Simulation summary

A neutral tellurium-on-calcium antisite defect in Ca3LaY3Te8 (R-3m, #166) (30-atom cell) was studied in r²SCAN+D3(BJ)-ATM (remark: doubtful: the cell, or its vacuum, may be too small for this result), where its density of states within about 0.4 eV of the Fermi energy equals 0.245 states/eV per atom.
ordered LiAl0.5Ga0.5Se2 (P-42m, #111) was studied in optB88-vdW (remark: doubtful: it includes the strain energy of another functional's geometry), where its energy relative to the composition-weighted average of LiGaSe2 and LiAlSe2 in their P-4m2 forms equals 0.310 meV atom⁻¹.
Within r2SCAN meta-GGA, Pb substituting for Ga (next to 12 Ga) in HfGa7 (Fm-3m) (1 in 28) is found to have a ΔE_sub of 0.7 eV.
A neutral nitrogen vacancy (next to 6 Hf) in ScIn2Hf4N7 (C2/m, #12) (28-atom cell) was studied in r2SCAN meta-GGA, where its density of states within about 0.4 eV of the Fermi energy equals 0.266 states/eV per atom.
NiC2N2SeS (Cm, #8) was studied in BEEF-vdW, where its volume equals 18 Å3/atom.
Within DFT (PBEsol), TiMnRuAl (F-43m, #216) is found to have an enthalpy of formation of -0.5 eV atom⁻¹.
Within r2SCAN meta-GGA, a neutral Y vacancy in YCu4P2 (P42/mnm) (28-atom cell, from the pure elements) is found to have a formation energy E_f of 3.7 eV.
Within MN15-L, Mn substituting for Si (site 2 of 4) in 8H-SiC (P63mc) (3.12% Mn) is found to have a total spin magnetic moment of the cell of 3 μ_B and a largest local magnetic moment (spin contribution) of 3.549 μ_B.
nickel(II) selenide (P63/m, #176) was studied in r²SCAN+rVV10, where its density of states within about 0.4 eV of the Fermi energy equals 0.661 states/eV per atom.
Sc2CuS (Cmcm, #63) was studied in optB88-vdW (remark: doubtful: it includes the strain energy of another functional's geometry), where its enthalpy of formation equals -1.2 eV atom⁻¹.
Sb substituting for Al in RuAl2 (I4/mmm) (1 in 32) was studied in MACE-MPA-0 (machine-learned potential), where its ΔE_sub equals 2.0 eV.
TiSiO4 (P63mc) was studied in BEEF-vdW (remark: doubtful), where its hole effective mass mh* harmonically averaged over directions equals 1.862 m_0.
Within rVV10, an atomically thin sheet of germanium diarsenide (Pbam, #55) (1 layer) is found to have a hole effective mass mh* harmonically averaged over directions of 0.617 m_0.
The (100) surface of ZrNbN (P4/nmm) (8.2 Å film) was studied in SevenNet-0 (machine-learned potential), where its E_surf equals 1.7 J/m^2.
Within r²SCAN+rVV10, the (110) surface of LaZrPd2 (P4/mmm) (9.5 Å film) (remark: doubtful: it includes the strain energy of another functional's geometry) is found to have an E_surf of 1.2 J/m^2.
A (10-10) slab of Li2BaMg2Si2 (R-3m, #166) (3.9 Å film) was studied in BLYP (remark: doubtful: it includes the strain energy of another functional's geometry), where its E_surf equals 0.7 J/m^2.